Computed values

Task: estimate the r2SCAN meta-GGA result for monoclinic ZnCu2SiTe3S (Cm, No. 8).
Answer: elastic shear modulus 29.8 GPa, Young's modulus (Y) 77.1 GPa, Poisson coefficient 0.29, ρ 5.46 g/cc, incompressibility K 62.2 GPa and Ranganathan–Ostoja-Starzewski anisotropy index 0.74

Q: What does r2SCAN + spin-orbit coupling give for cubic HfMgF6 (Fm-3m, No. 225)?
A: The ΔSO is 0.032 eV, the valence-band spin splitting Δv is 0.00 meV, the k-linear spin-splitting coefficient of the valence band is 0.00 eV Å, the conduction-band spin splitting is 0.00 meV and the k-linear conduction-band spin-splitting coefficient is 0.00 eV Å.